DFT results

According to PBE+D3(BJ), In4Te2SeS (P3m1, no. 156) (-1.5% biaxial strain in (0001), no Poisson relaxation) has a mean nearest-neighbor separation of 2.704 Å, a shortest Te nearest-neighbour distance of 2.792 Å and a longest Te–X distance (X = first-shell neighbor) of 2.797 Å.